Simulation summary

- AlN (P63mc), ordered alloy with Si on 1 of 8 N sites, wurtzite structure, neutral Al8N7Si cell of symmetry P3m1, in tension along [0001], other stresses relaxed: r2SCAN distance between the Al-N neighbours that the load stretches most (at 10.6% tensile strain) 2.326 Å, distance between the Al-N neighbours that the load stretches most (at 11.2% tensile strain) 2.480 Å